YPS (Pnma) by GW (G0W0@r2SCAN) => computed least direct gap 1.00 eV, quasiparticle weight at valence top 0.77, quasiparticle weight at conduction bottom 0.77, computed band gap with spin-orbit coupling 0.95 eV, computed least direct gap with spin-orbit coupling 1.00 eV
YSc2N3 (P-3m1) by HSE06 hybrid DFT => computed least direct gap 1.77 eV, computed band gap with spin-orbit coupling 0.90 eV
SrYAgSeS2 (Cmcm) by HSE06 hybrid DFT => computed least direct gap 2.57 eV, computed band gap with spin-orbit coupling 2.40 eV
WZ GaAs by HSE06 hybrid DFT => computed least direct gap 1.35 eV, computed band gap with spin-orbit coupling 1.23 eV, computed least direct gap with spin-orbit coupling 1.23 eV [measured: GaAs (cubic, F-43m): band gap 1.35 eV; GaAs (phase not stated): band gap 1.43 eV (low-temperature grown)]
umbite (K2ZrSi3O9·H2O) by HSE06 hybrid DFT => computed least direct gap 6.86 eV, computed band gap with spin-orbit coupling 6.81 eV
Mg2CrF6 (P42/mnm) by HSE06 hybrid DFT => computed least direct gap 3.72 eV
FeV2O6 (P42nm) by r2SCAN+U => computed least direct gap 0.98 eV
Ag3PuBr7 (Cm) by HSE06 hybrid DFT => computed least direct gap 1.13 eV
NaBaPdF6 (C2) by HSE06 hybrid DFT => computed least direct gap 2.94 eV
C6H26As2Mn3N8S6 (P-1) by HSE06 hybrid DFT => computed least direct gap 3.12 eV
β-SeO2 by GW (G0W0@r2SCAN) => computed least direct gap 6.17 eV, quasiparticle weight at valence top 0.76, quasiparticle weight at conduction bottom 0.81, computed band gap with spin-orbit coupling 5.90 eV, computed least direct gap with spin-orbit coupling 6.14 eV
Sr2Cr3O8 (P-1) by r2SCAN+U => computed least direct gap 0.62 eV
Tm3CuSiS7 (P63) by r2SCAN meta-GGA (remark: 4f levels left out) => computed least direct gap 2.51 eV
Rb2AsOF5 (I4mm) by HSE06 hybrid DFT => computed least direct gap 5.50 eV, computed band gap with spin-orbit coupling 5.49 eV
Cd(OH)Br (P63mc) by HSE06 hybrid DFT => computed least direct gap 2.90 eV, computed band gap with spin-orbit coupling 2.72 eV, computed least direct gap with spin-orbit coupling 2.72 eV
Bi2SeS2 (Immm) by HSE06 hybrid DFT => computed least direct gap 1.32 eV, computed band gap with spin-orbit coupling 0.41 eV, computed least direct gap with spin-orbit coupling 0.44 eV
FePtPaO6 (P-31c) by HSE06 hybrid DFT => computed least direct gap 2.83 eV, computed band gap with spin-orbit coupling 2.82 eV
C3H6N10O (P21/c) by HSE06 hybrid DFT => computed least direct gap 2.22 eV, computed band gap with spin-orbit coupling 2.14 eV
B6N6H10 (C2/c) by r2SCAN+rVV10 => computed least direct gap 4.82 eV
Na2MnIn2O6 (C2/m) by HSE06 hybrid DFT => computed least direct gap 3.77 eV
K2PuBr4Cl2 (C2/m) by HSE06 hybrid DFT => computed least direct gap 2.37 eV
Ca7TaSi2N9 (P21/m) by HSE06 hybrid DFT => computed least direct gap 3.30 eV, computed band gap with spin-orbit coupling 3.30 eV, computed least direct gap with spin-orbit coupling 3.30 eV
C4H6CuN3 (I-42d) by HSE06 hybrid DFT => computed least direct gap 3.89 eV, computed band gap with spin-orbit coupling 3.67 eV
Ba2PCl (R-3m) by HSE06 hybrid DFT => computed least direct gap 1.83 eV, computed band gap with spin-orbit coupling 1.81 eV
K3In3SnS8 (R-3m) by HSE06 hybrid DFT => computed least direct gap 2.50 eV, computed band gap with spin-orbit coupling 2.34 eV, computed least direct gap with spin-orbit coupling 2.48 eV
Ga3Cl7 (Pna21) by HSE06 hybrid DFT => computed least direct gap 5.06 eV, computed band gap with spin-orbit coupling 5.05 eV
C15H16N2O4S (P-1) by r2SCAN+rVV10 => computed least direct gap 3.39 eV
Tl3WF6 (C2/m) by HSE06 hybrid DFT => computed least direct gap 1.46 eV
Tl2RuBr2Cl4 (C2/m) by HSE06 hybrid DFT => computed least direct gap 1.54 eV
Rb2Cu(CO3)2 (C2/m) by HSE06 hybrid DFT => computed least direct gap 3.84 eV
Rb2Pu2O7 (Imma) by r2SCAN+U => computed least direct gap 0.60 eV, computed band gap with spin-orbit coupling 0.41 eV
KNaPuF6 (P-31c) by r2SCAN+U => computed least direct gap 2.27 eV, computed band gap with spin-orbit coupling 2.06 eV